Formula & Space group & Case & Theory & Remark & Result \\
\hline
Hf$_3$ZrO$_8$ & P$\bar{4}$2m & neutral Hf-site vacancy (site 1 of 2), 24-atom host supercell & GGA-PBEsol & - & calculated widest gap near the Fermi level 3.162 eV; calculated gap between filled and empty levels 0.129 eV \\
PbSiC2 & P3m1 & Al substituting for Si (site 2 of 3), 1 in 9 & GGA-PBEsol & doubtful & net spin moment of the cell 0.250 μB; largest spin moment on one atom 0.029 μB \\
HfZrSi2O8 & I-4m2 & - & GGA-PBE & - & lattice constant a 6.660 Å; lattice constant c 6.018 Å \\
BaSrTi2O6 & P4/mmm & neutral O vacancy (site 1 of 3), 30-atom cell, from the pure elements & MACE-MPA-0 (machine-learned potential) & - & defect formation energy 4.87 eV \\